Simulation summary

Cu at the Σ7(321)[-111] symmetric tilt GB in fcc Ir, substituted for Ir, areal solute concentration 1.21 atoms/nm²; PBEsol+SOC + Landauer transport (remark: the same calculation in r2SCAN missed its lab check on pure metals' clean boundaries; may not be converged); solute contribution to the specific grain boundary resistance: 0.061 fΩ m²; resistance-area product: 0.804 fΩ m²; electron reflection coefficient R (mean): 60.6 %; Landauer conductance per unit cross-sectional area: 0.7534 ×10¹⁵ S/m²